Calculated properties

Q: What does r2SCAN+rVV10 give for tricarbonyl(2,3-dimethylbutadiene)ruthenium adsorbed on a full inhibitor layer of acetic acid (bound by AcOH → C2H3O2* + ½ H2; 6.7 per nm²), less one molecule per cell, on pristine Cu(111) (1.48 nm² cell) (remark: not checked against measurements; the inhibitors move aside, over an unknown barrier)?
A: The molecular adsorption energy (negative if bound) is -0.63 eV.